{"formula": "amorphous SiO₂ with 4.1×10¹⁴ OH/cm²", "case": "reaction [C4H6O2]H* + RuO4 → [C4H6O2]ORuO2(OH)* at a full inhibitor layer of butanoic acid (bound by nPrCOOH + OH* → C4H7O2* + H2O; 3.4 per nm²), less one molecule per cell,, 1.45 nm² cell", "xc": "HSE06-D3(BJ)//r²SCAN+rVV10", "remark": "not checked against measurements; its electronic state is in doubt; one patch of a glass that a learned potential made; the slab has a lower form", "saddle-point energy relative to the isolated reactants [eV]": 0.60, "activation energy from the adsorbed state [eV]": 1.11}
{"formula": "amorphous Si3N4 with 4.3 NH2 and 4.3 NH per nm²", "case": "reaction [C2F3O2]* + MoO2Cl2 → Cl* + [C2F3O2]MoO2Cl at a full inhibitor layer of CF3COOH (bound by CF3COOH + NH2* → C2O2F3* + NH3; 3.4 per nm²), 1.16 nm² cell", "xc": "rev-vdW-DF2//r²SCAN+rVV10", "remark": "not checked against measurements; its edge-sharing tetrahedra may be unusually reactive; one patch of a glass that a learned potential made; the slab has a lower form", "saddle-point energy relative to the isolated reactants [eV]": 1.45, "activation energy from the adsorbed state [eV]": 1.99, "adsorbed-product state energy with respect to the isolated reactants [eV]": 0.36, "reaction energy including product desorption, relative to the separated reactants [eV]": 0.65}
{"formula": "bare W(110)", "case": "reaction [C5H7O2]* + MoCp2H2 → H* + [C5H7O2]MoH(C5H5)2* (MoCp2H2 = bis(cyclopentadienyl)dihydridomolybdenum) at a full inhibitor layer of acetylacetone (enol) (bound by Hacac → C5H7O2* + ½ H2; 2.7 per nm²), 1.48 nm² cell", "xc": "r²SCAN+rVV10", "remark": "not checked against measurements; from a constrained structure, not a true saddle", "saddle-point energy relative to the isolated reactants [eV]": 5.16, "activation energy from the adsorbed state [eV]": 5.73}
{"formula": "bare Ru(0001)", "case": "reaction [C4H11O3P]* + Ru(dmbd)(CO)3 → [C4H11O3P]Ru(dmbd)(CO)2* + CO (Ru(dmbd)(CO)3 = tricarbonyl(2,3-dimethylbutadiene)ruthenium) at a full inhibitor layer of butylphosphonic acid (bound by BuPO3H2 → PC4H10O3* + ½ H2; 5.7 per nm²), less one molecule per cell,, 1.57 nm² cell", "xc": "optB88-vdW//r²SCAN+rVV10", "remark": "not checked against measurements; a higher saddle may lie on the way; a spectator ligand has slipped on or left its metal; the reference layer relaxed to a lower form", "saddle-point energy relative to the isolated reactants [eV]": 2.21, "activation energy from the adsorbed state [eV]": 2.83}
{"formula": "amorphous Al₂O₃ with 7.2×10¹⁴ OH/cm²", "case": "reaction [C5H9O2]* + MoCl5 → Cl* + [C5H9O2]MoCl4* at a full inhibitor layer of pivalic acid (bound by tBuCOOH + OH* → C5H9O2* + H2O; 3.6 per nm²), 1.11 nm² cell", "xc": "rev-vdW-DF2//r²SCAN+rVV10", "remark": "not checked against measurements; from a constrained structure, not a true saddle; one patch of a glass that a learned potential made; the slab has a lower form", "saddle-point energy relative to the isolated reactants [eV]": 3.32, "activation energy from the adsorbed state [eV]": 3.68}